PET-OMat-S (machine-learned potential) gives Sc2AlN3 (Imm2) a lowest optical phonon at the zone centre (negative if imaginary) of 178.1 cm⁻¹.